{"formula": "4H-carborundum", "case": "pair made of a vanadium atom occupying a silicon lattice site and a fluorine atom occupying a carbon lattice site, 4H polytype, charge +2, spin 1, on the hexagonal site of C and the quasi-cubic site of Si, about C1 symmetry, nucleus: V with 3 C at 1.99 to 2.03 Å and 1 F at 2.06 Å, part of the defect and with the most spin", "xc": "DD-PBE0 on HSE06 geometries", "remark": "not checked against measurements", "⁵¹V quadrupolar coupling constant [MHz]": -5.98}